| compound | symmetry | case | theory | remark | result |
|---|---|---|---|---|---|
| gas-phase electron-impact dissociative ionization RuBr₂(CO)₂ + e⁻ → Br⁺ + RuBr(CO)₂ + 2e⁻ | - | - | B2GP-PLYP-D3(BJ)//ωB97X-D3(BJ) | not checked against measurements | thermodynamic threshold (T = 0 K) 14.17 eV |
| electron-impact fragmentation of WOS gas into the cation WS⁺ and the atomic anion O⁻ | - | - | PBE0-D3(BJ)//ωB97X-D3(BJ) | not checked against measurements; a ground state's spin is unsure | thermodynamic threshold (T = 0 K) 12.96 eV |
| monoclinic (P21/c) HfO2 with Sc on 6.25% of the cation sites and compensating vacancies on 1.56% of the O sites | - | clamped to the polar phase's (001) plane at 0% biaxial strain, in its own lowest orientation, one quasi-random Hf30Sc2O63 cell | r2SCAN+rVV10 | - | beta angle of the monoclinic unit cell 98.7 degrees; cell volume per cation 34.02 Å3; mean biaxial stress (tension positive) -0.9 GPa |
| gas-phase reaction GeMe2 → GeMe + Me | - | - | a collision-limit estimate on ωB97M-V//PBE0-D3(BJ) | not checked against measurements; a structure keeps a stray imaginary mode | log10(k∞,max/s⁻¹) at 200 °C -12.0; log10(k∞,max/s⁻¹) at 300 °C -6.8; log10(k∞,max/s⁻¹) at 400 °C -3.2 |
| cubic AlAg₂Li | Fm3̄m, No. 225 | - | r²SCAN | not checked against measurements | Al p contribution to the projected density of states at the Fermi level 56 % |
| CH₂ on clean NiAl(110) | - | adsorbed without dissociation, 1.08/nm² | r2SCAN+rVV10 | - | Bader charge on the adsorbate (net, positive for electron loss) -0.82 e; ΔΦ_ads -0.26 eV; adsorbate spin magnetic moment from Hirshfeld partitioning (absolute value) 0.00 μ_B |
| CH₂C(CH)OH* dissociation into CH₂COH* and CH* on Ir(111) | - | - | rev-vdW-DF2 | this method missed its lab check | Ea from the adsorbed reactant 0.53 eV |
| GaN(101̄0) passivated with NH₂ on Ga and H on N, one on each top-layer atom | - | reaction NH2* + H2S → SH* + NH3 (surface group's replacement), surface cell area 0.99 nm² | r2SCAN+rVV10 | - | new Ga-S bond length in the product 2.24 Å |